Q: What does GGA-PBEsol give for neutral V_P (site 3 of 6) in orthorhombic ordered In0.5Al0.5P (Pmm2) (24-atom cell, chemical potentials of the pure elements)?
A: The formation energy is 3.05 eV.

Q: What does HSE give for neutral Ir_La in tetragonal GaIr4La2As3 (P-4m2) (30-atom cell, chemical potentials of the pure elements) (remark: doubtful: it includes the strain energy of another functional's geometry)?
A: The formation energy is 5.55 eV.

Task: estimate the GGA-PBEsol result for neutral Ag_Sb in trigonal InAgAu2Sb (P3m1) (30-atom cell, chemical potentials of the pure elements).
Answer: formation energy 0.32 eV

Q: What does GGA-PBEsol give for neutral H_i in monoclinic Nb5Ta3As3P5 (Cm) (32-atom cell, chemical potentials of the pure elements)?
A: The formation energy is -0.25 eV.

Task: estimate the r2SCAN+SOC result for neutral Ga_Al (4-fold site) in tetragonal Al3GaZn4Y2 (P-4m2) (30-atom cell, chemical potentials of the pure elements) (remark: doubtful: it includes the strain energy of another functional's geometry).
Answer: formation energy 0.00 eV

Q: What does HSE06+D3(BJ) give for neutral V_Ga (site 2 of 7) in trigonal Ga7InTeSe7 (P3m1) (48-atom cell, chemical potentials of the pure elements) (remark: doubtful: it includes the strain energy of another functional's geometry)?
A: The formation energy is 3.08 eV.

Task: estimate the DFT-LDA result for neutral V_Nb in rhombohedral NbSc2LiO6 (R3) (40-atom cell, chemical potentials of the pure elements) (remark: doubtful: it includes the strain energy of another functional's geometry).
Answer: formation energy 17.98 eV

Q: What does r²SCAN give for neutral v_Ga in orthorhombic Ga2V5Si (Fmmm) (32-atom cell, chemical potentials of the pure elements)?
A: The formation energy is 2.03 eV.